{"compound": "LuMoO4Cl", "space_group": "P-1", "method": "r2SCAN", "zz component of the Lu electric-field-gradient tensor in its principal axis system [×10²¹ V/m²]": -10.9, "EFG asymmetry parameter η at the Lu site": 0.51, "abs(CQ) for Lu [MHz]": 918, "highest Lu NQR frequency [MHz]": 191, "zz component of the Mo electric-field-gradient tensor in its principal axis system [×10²¹ V/m²]": 3.71, "EFG asymmetry parameter η at the Mo site": 0.32}
{"compound": "NaAmO2", "space_group": "I4_1/amd, no. 141", "method": "r2SCAN", "zz component of the Na electric-field-gradient tensor in its principal axis system [×10²¹ V/m²]": 2.05, "EFG asymmetry parameter η at the Na site": 0.00, "abs(CQ) for Na [MHz]": 5.15, "highest Na NQR frequency [MHz]": 2.57, "zz component of the O electric-field-gradient tensor in its principal axis system [×10²¹ V/m²]": 0.53, "EFG asymmetry parameter η at the O site": 0.46}
{"compound": "ZrGaAl6", "space_group": "Cmmm", "method": "r2SCAN", "zz component of the Zr electric-field-gradient tensor in its principal axis system [×10²¹ V/m²]": 1.30, "EFG asymmetry parameter η at the Zr site": 0.87, "abs(CQ) for Zr [MHz]": 5.52, "highest Zr NQR frequency [MHz]": 1.49, "zz component of the Ga electric-field-gradient tensor in its principal axis system [×10²¹ V/m²]": -6.75, "EFG asymmetry parameter η at the Ga site": 0.16}
{"compound": "Y3AgN", "space_group": "Imma, no. 74", "method": "r2SCAN", "zz component of the Ag electric-field-gradient tensor in its principal axis system [×10²¹ V/m²]": -4.92, "EFG asymmetry parameter η at the Ag site": 0.31, "zz component of the N electric-field-gradient tensor in its principal axis system [×10²¹ V/m²]": -0.30, "EFG asymmetry parameter η at the N site": 0.67, "abs(CQ) for N [MHz]": 0.150, "highest N NQR frequency [MHz]": 0.138}
{"compound": "CaNi2Al10", "space_group": "Cmcm, no. 63", "method": "r2SCAN", "zz component of the Ca electric-field-gradient tensor in its principal axis system [×10²¹ V/m²]": -0.49, "EFG asymmetry parameter η at the Ca site": 0.69, "abs(CQ) for Ca [MHz]": 0.484, "highest Ca NQR frequency [MHz]": 0.099, "zz component of the Ni electric-field-gradient tensor in its principal axis system [×10²¹ V/m²]": 0.86, "EFG asymmetry parameter η at the Ni site": 0.94}
{"compound": "TiMn5Co6", "space_group": "Immm, no. 71", "method": "r2SCAN", "zz component of the Ti electric-field-gradient tensor in its principal axis system [×10²¹ V/m²]": 0.14, "EFG asymmetry parameter η at the Ti site": 0.07, "abs(CQ) for Ti [MHz]": 0.822, "highest Ti NQR frequency [MHz]": 0.176}
{"compound": "PtAgAu", "space_group": "C2/m, no. 12", "method": "r2SCAN", "zz component of the Ag electric-field-gradient tensor in its principal axis system [×10²¹ V/m²]": -2.42, "EFG asymmetry parameter η at the Ag site": 0.77}
{"compound": "Ca6Mg3In", "space_group": "P21/m", "method": "r2SCAN", "zz component of the In electric-field-gradient tensor in its principal axis system [×10²¹ V/m²]": 5.02, "EFG asymmetry parameter η at the In site": 0.86, "abs(CQ) for In [MHz]": 93.7, "highest In NQR frequency [MHz]": 14.6}
{"compound": "Rb2NaLuI6", "space_group": "Fm-3m", "method": "r2SCAN+rVV10", "zz component of the Rb electric-field-gradient tensor in its principal axis system [×10²¹ V/m²]": 0.00, "zz component of the Na electric-field-gradient tensor in its principal axis system [×10²¹ V/m²]": 0.00, "zz component of the Lu electric-field-gradient tensor in its principal axis system [×10²¹ V/m²]": 0.00, "zz component of the I electric-field-gradient tensor in its principal axis system [×10²¹ V/m²]": 15.3, "EFG asymmetry parameter η at the I site": 0.00, "abs(CQ) for I [MHz]": 254}
{"compound": "Li2PaIrO6", "space_group": "R-3, no. 148", "method": "r2SCAN", "zz component of the Li electric-field-gradient tensor in its principal axis system [×10²¹ V/m²]": 0.143, "EFG asymmetry parameter η at the Li site": 0.18, "abs(CQ) for Li [MHz]": 0.138, "highest Li NQR frequency [MHz]": 0.070, "zz component of the O electric-field-gradient tensor in its principal axis system [×10²¹ V/m²]": 8.39, "EFG asymmetry parameter η at the O site": 0.25}
{"compound": "CaPaNb2O8", "space_group": "I-4", "method": "r2SCAN", "zz component of the Ca electric-field-gradient tensor in its principal axis system [×10²¹ V/m²]": -0.52, "EFG asymmetry parameter η at the Ca site": 0.00, "abs(CQ) for Ca [MHz]": 0.512, "highest Ca NQR frequency [MHz]": 0.110}
{"compound": "La2NI2Br", "space_group": "C2/m, no. 12", "method": "r2SCAN+rVV10", "zz component of the N electric-field-gradient tensor in its principal axis system [×10²¹ V/m²]": 1.82, "EFG asymmetry parameter η at the N site": 0.21, "abs(CQ) for N [MHz]": 0.898, "highest N NQR frequency [MHz]": 0.720, "zz component of the Br electric-field-gradient tensor in its principal axis system [×10²¹ V/m²]": 7.40, "EFG asymmetry parameter η at the Br site": 0.10}
{"compound": "MgAg4Zn8", "space_group": "Pmm2, no. 25", "method": "r2SCAN", "zz component of the Mg electric-field-gradient tensor in its principal axis system [×10²¹ V/m²]": 1.58, "EFG asymmetry parameter η at the Mg site": 0.02, "abs(CQ) for Mg [MHz]": 7.61, "highest Mg NQR frequency [MHz]": 2.28}
{"compound": "Ca6Ir7Al16", "space_group": "Fm-3m", "method": "r2SCAN", "zz component of the Ca electric-field-gradient tensor in its principal axis system [×10²¹ V/m²]": 4.22, "EFG asymmetry parameter η at the Ca site": 0.00, "abs(CQ) for Ca [MHz]": 4.16, "highest Ca NQR frequency [MHz]": 0.891}
{"compound": "YSc2Zn6", "space_group": "P6/mmm, no. 191", "method": "r2SCAN", "zz component of the Y electric-field-gradient tensor in its principal axis system [×10²¹ V/m²]": -2.18, "EFG asymmetry parameter η at the Y site": 0.00, "zz component of the Sc electric-field-gradient tensor in its principal axis system [×10²¹ V/m²]": -1.89, "EFG asymmetry parameter η at the Sc site": 0.00, "abs(CQ) for Sc [MHz]": 10.1, "highest Sc NQR frequency [MHz]": 2.16}
{"compound": "Sr2LaPtO6", "space_group": "Fm-3m, no. 225", "method": "r2SCAN", "zz component of the Sr electric-field-gradient tensor in its principal axis system [×10²¹ V/m²]": 0.00, "zz component of the La electric-field-gradient tensor in its principal axis system [×10²¹ V/m²]": 0.00, "zz component of the Pt electric-field-gradient tensor in its principal axis system [×10²¹ V/m²]": 0.00, "zz component of the O electric-field-gradient tensor in its principal axis system [×10²¹ V/m²]": 7.72, "EFG asymmetry parameter η at the O site": 0.00, "abs(CQ) for O [MHz]": 4.78}